DFT results

ωB97M-V//ωB97X-D3(BJ) predicts that gaseous As(CF3)2 (name: bis(trifluoromethyl)arsenic) has an As 4p component of the MO emptied upon vertical ionization of 90 %, a F 2p component of the MO emptied upon vertical ionization of 6 % and an RMS radius of the vertically ionized orbital of 1.5 Å.